DFT results

Sr4BaS5 (I4/mmm) was studied in r²SCAN, where its reciprocal of the direction-averaged inverse hole effective mass equals 0.577 m_e, its GH equals 32.41 GPa, its Young's modulus E in the Hill approximation equals 80.03 GPa, its C11 equals 91.01 GPa and its C12 equals 41.32 GPa.
GaAuZr (No. 194) was studied in HISS+SOC, where its N(E) within ~0.2 eV of EF equals 0.560 states/eV per atom.
ZnBa3O4 (No. 38) was studied in HSE, where its atomic volume equals 22 Å^3/atom.
TaSbRh6 (P4/mmm) (-3.6% uniaxial strain along [110]) was studied in GGA-PBEsol, where its N(E) within ~0.2 eV of EF equals 0.622 states/eV per atom, its E_strain equals 25.63 meV per atom and its axial stress under uniaxial loading (tensile positive) equals -16.39 GPa.
Co2O (Pnnm) was studied in GGA-PBEsol (remark: doubtful), where its ΔHf equals -0.2 eV atom⁻¹.
WO3 (Pbcn) (-3% biaxial strain in the (001) plane) was studied in r²SCAN+rVV10+SOC, where its calculated energy band gap equals 2.1 eV. When unstrained WO3 (phase not stated) is measured, the band gap is 2.8 eV (orthorhombic).
Within MACE-MPA-0 (machine-learned potential), In7NAs6 (No. 160) ((0001)-plane biaxial strain: -0.8%) is found to have an atomic volume of 27 Å^3/atom.
V3RhPt4 (Amm2) (at 16 GPa) was studied in r²SCAN, where its lattice constant a equals 4.311 angstrom, its cell parameter along the b axis equals 5.317 angstrom, its c-axis length equals 9.366 angstrom, its ρ equals 16.03 g/cc, its mean nearest-neighbour distance equals 2.628 angstrom and its shortest bond length from Pt to its first coordination sphere equals 2.619 angstrom.
Within HISS, Sn2CaS3 (No. 164) is found to have a C13 of 45.01 GPa, a C33 of 98.94 GPa, a C44 of 47.95 GPa, a Poisson's ratio (Hill) of 0.257, a longitudinal wave velocity of the polycrystalline aggregate of 5.078 km s⁻¹ and a polycrystalline shear wave velocity of 2.903 km s⁻¹.
Within WC, AlY3Mg2 (No. 164) is found to have a lowest Γ-point phonon frequency excluding acoustic modes (imaginary reported as negative) of 91.30 cm-1.
Within r²SCAN, TaHf2Cr4Mo (Pmmm) is found to have a N(E) within ~0.2 eV of EF of 1.067 states/eV per atom.
CsNaMnH6 (F-43m) was studied in TASK, where its highest spin magnetic moment among all atomic sites equals 3.388 μ_B.
Cu8AgAu (P2/m) was studied in EAM (force field), where its atomic volume equals 13 Å^3/atom.
Within GLLB-SC, Mg4BeSe5 (No. 82) is found to have a calculated energy band gap of 5.0 eV.
CsCl-type AlFe ((111)-plane biaxial strain: +0.8%) was studied in PBEsol+DMFT, where its maximum PM-phase persistent d-shell moment equals 0.600 μ_B, its maximum short-time (τ = 0) d-shell moment equals 1.737 μ_B and its quasiparticle mass enhancement factor m*/mb equals 1.741.
Ag4Cu4Ru (No. 139) was studied in r²SCAN, where its ρ equals 10.04 g/cc, its mean nearest-neighbour distance equals 2.607 angstrom, its lattice constant a equals 8.043 angstrom, its c-axis length equals 4.024 angstrom and its average Ru-site bond length (12 nearest neighbors) equals 2.780 angstrom.
Au2CO3 (No. 11) was studied in r²SCAN, where its ΔHf equals -0.6 eV atom⁻¹.
Within MS1, Co2YCaSi (No. 44) is found to have a calculated energy band gap of 0.0 eV.
Within GGA-PBEsol, LaK2SbTe3S (No. 6) is found to have an atomic volume of 34 Å^3/atom.
Within PET-OMAD-S (machine-learned potential), CdPd5Sb (No. 123) is found to have a GH of 46.96 GPa, a Young's modulus E in the Hill approximation of 127.4 GPa, a C11 of 184.7 GPa, a C12 of 118.6 GPa, a C13 of 133.7 GPa and a C33 of 190.6 GPa.
Within r²SCAN, ZnAuRhNb (No. 119) is found to have a N(E) within ~0.2 eV of EF of 0.878 states/eV per atom and a Fermi-surface average of vF of 2.514 10⁵ m/s.
antiperovskite GaNi3C was studied in GGA-PBEsol, where its bulk modulus B equals 223 GPa.
Pb3SSeTe (No. 44) was studied in r²SCAN+rVV10+SOC (remark: doubtful: it includes the strain energy of another functional's geometry), where its ΔHf equals -0.5 eV atom⁻¹.
Within r²SCAN+rVV10, CrVP (No. 162) is found to have a ΔHf of -0.2 eV atom⁻¹.
Within r²SCAN, Nb2CdO6 (No. 60) is found to have a reciprocal of the direction-averaged inverse hole effective mass of 1.959 m_e.
Within HSE, Ni4FeMn3 (No. 123) is found to have a calculated energy band gap of 0.0 eV.
Within DFT-LDA, AgNaC2 (No. 131) is found to have a reciprocal of the direction-averaged inverse hole effective mass of 1.179 m_e.
InB3As4 (Cm) was studied in GGA-PBEsol, where its N(E) within ~0.2 eV of EF equals 0.217 states/eV per atom.
GaAlV6 (No. 115) ((001)-plane biaxial strain: -1%) was studied in GGA-PBEsol, where its lattice constant a equals 4.723 angstrom, its c-axis length equals 9.549 angstrom, its ρ equals 6.275 g/cc, its mean nearest-neighbour distance equals 2.414 angstrom, its shortest bond length from V to its first coordination sphere equals 2.310 angstrom and its longest center-to-vertex distance in the V coordination polyhedron equals 2.953 angstrom.
Na3AlF6 (I4/mmm) (at 20 GPa) was studied in HSE, where its electron effective mass equals 0.60 m_e.
TaLaPb2O6 (No. 148) was studied in r²SCAN, where its electron effective mass equals 0.47 m_e.
TiMgCl6 (No. 143) was studied in GGA-PBEsol, where its electron effective mass equals 3.14 m_e.